DFT results

Within PBEsol, cubic Mg3NiSc4 (Im-3m) is found to have a transverse speed of sound in a polycrystal of 3.282 km/s and an elastic Debye temperature of 398.4 K.
Within PBEsol, tetragonal LiCu2BiS4 (I-42m) is found to have a transverse speed of sound in a polycrystal of 1.761 km/s and an elastic Debye temperature of 216.7 K.
Within PBEsol, tetragonal MgZnSn2As4 (I-4) is found to have a transverse speed of sound in a polycrystal of 2.287 km/s and an elastic Debye temperature of 255.9 K.
Within PET-OMAD-S (machine-learned potential), orthorhombic CsRb4I4Cl (Immm) is found to have a transverse speed of sound in a polycrystal of 1.153 km/s and an elastic Debye temperature of 106.5 K.
orthorhombic AgSbS2 (Pnma) was studied in HSE06+D3(BJ), where its transverse speed of sound in a polycrystal equals 1.256 km/s and its elastic Debye temperature equals 151.0 K.
Within BEEF-vdW, cubic MgZnZr6O2 (Fm-3m) is found to have a transverse speed of sound in a polycrystal of 1.520 km/s and an elastic Debye temperature of 196.4 K.
rhombohedral AuCu (R-3m) was studied in PBEsol, where its transverse speed of sound in a polycrystal equals 1.585 km/s and its elastic Debye temperature equals 219.2 K.
Within PBEsol, NaLi3Sr2Te4 (Cm) is found to have a transverse speed of sound in a polycrystal of 2.026 km/s and an elastic Debye temperature of 217.4 K.
orthorhombic LiInSSe (I212121) was studied in PBEsol, where its transverse speed of sound in a polycrystal equals 1.927 km/s and its elastic Debye temperature equals 222.7 K.
tetragonal FeRh3Al2 (P4/mmm) was studied in PBEsol, where its transverse speed of sound in a polycrystal equals 3.391 km/s and its elastic Debye temperature equals 478.5 K.
Hf2Nb3V3S12 (P1) was studied in PBEsol, where its transverse speed of sound in a polycrystal equals 2.897 km/s and its elastic Debye temperature equals 355.8 K.
Within PBEsol, triclinic Na3LuBrCl5 (P1) is found to have a transverse speed of sound in a polycrystal of 1.742 km/s and an elastic Debye temperature of 194.5 K.
Within PBEsol, trigonal Al4AsP3 (P3m1) is found to have a transverse speed of sound in a polycrystal of 3.950 km/s and an elastic Debye temperature of 474.7 K.
Within PET-OMAD-S (machine-learned potential), orthorhombic Zr3Pd4Bi3As (I222) is found to have a transverse speed of sound in a polycrystal of 1.880 km/s and an elastic Debye temperature of 222.0 K.
Within HSE06, orthorhombic LaMgZn2 (Amm2) is found to have a transverse speed of sound in a polycrystal of 1.883 km/s and an elastic Debye temperature of 217.5 K.
Within PBEsol, orthorhombic In2SnO5 (Cmcm) is found to have a transverse speed of sound in a polycrystal of 2.841 km/s and an elastic Debye temperature of 392.6 K.
Within PBEsol, monoclinic Ca6Se3S2 (C2/m) is found to have a transverse speed of sound in a polycrystal of 3.177 km/s and an elastic Debye temperature of 353.8 K.
Within MACE-MPA-0 (machine-learned potential), tetragonal Y6Pd2Li3Ag (I4mm) is found to have a transverse speed of sound in a polycrystal of 2.146 km/s and an elastic Debye temperature of 247.2 K.
Within PBEsol, orthorhombic BaAu2SnSe4 (I222) is found to have a transverse speed of sound in a polycrystal of 1.154 km/s and an elastic Debye temperature of 127.2 K.
Within r2SCAN, Cu3Sc2InO6 (C2/m) is found to have a transverse speed of sound in a polycrystal of 2.844 km/s and an elastic Debye temperature of 404.1 K.
Within PET-OMat-S (machine-learned potential), monoclinic Pb6Se4S (C2) is found to have a transverse speed of sound in a polycrystal of 1.352 km/s and an elastic Debye temperature of 143.8 K.
Within SevenNet-l3i5 (machine-learned potential), orthorhombic Ti2W2Co2CuPt (Fmmm) (remark: doubtful: it relaxed to a cell whose proportions differ from the given one's by over 8%) is found to have a transverse speed of sound in a polycrystal of 2.321 km/s and an elastic Debye temperature of 324.2 K.
Within HISS, orthorhombic Sc2TaAsO8 (Cmmm) is found to have a transverse speed of sound in a polycrystal of 4.449 km/s and an elastic Debye temperature of 663.5 K.
Within r2SCAN, orthorhombic Sn2Si2CGe3 (Pmm2) is found to have a transverse speed of sound in a polycrystal of 3.088 km/s and an elastic Debye temperature of 367.8 K.
Within PET-MAD-S 1.6 (machine-learned potential), orthorhombic In6PSb5 (C222) is found to have a transverse speed of sound in a polycrystal of 1.974 km/s and an elastic Debye temperature of 204.1 K.
Within PBEsol, MgPb4S5 (Immm) is found to have a transverse speed of sound in a polycrystal of 2.082 km/s and an elastic Debye temperature of 239.1 K.
orthorhombic CsAuCdTe2 (Cmme) was studied in PBEsol, where its transverse speed of sound in a polycrystal equals 0.947 km/s and its elastic Debye temperature equals 96.53 K.
cubic Ta3NbNi4Ga4 (P-43m) was studied in PBEsol, where its transverse speed of sound in a polycrystal equals 3.022 km/s and its elastic Debye temperature equals 404.1 K.
Within PBEsol, monoclinic Na2LaBiSe4 (P2/m) is found to have a transverse speed of sound in a polycrystal of 1.967 km/s and an elastic Debye temperature of 216.8 K.
Within PBEsol, tetragonal Ni8Ga (I4/mmm) is found to have a transverse speed of sound in a polycrystal of 3.181 km/s and an elastic Debye temperature of 481.9 K.
Within PET-OMAD-S (machine-learned potential), tetragonal Y6Ru4AgAu (I4/mmm) is found to have a transverse speed of sound in a polycrystal of 2.083 km/s and an elastic Debye temperature of 255.6 K.
Within MACE-MPA-0 (machine-learned potential), orthorhombic DyYTi4Co4 (Cmmm) is found to have a transverse speed of sound in a polycrystal of 2.670 km/s and an elastic Debye temperature of 345.8 K.